{"compound": "SiO2", "space_group": "P6_222", "system": "+0.75% uniaxial strain along [1-100]", "method": "r²SCAN", "mean electron mass [electron masses]": 0.52, "lab value": "SiO2 (amorphous): electron mass = 0.5 m_e (film, tunnelling effective mass, thermally grown thin oxide, Fowler-Nordheim tunnelling)"}
{"compound": "Ta2O5", "space_group": "Cmmm", "system": "-0.8% biaxial strain in the (001) plane", "method": "LDA", "remark": "doubtful", "mean electron mass [electron masses]": 0.38}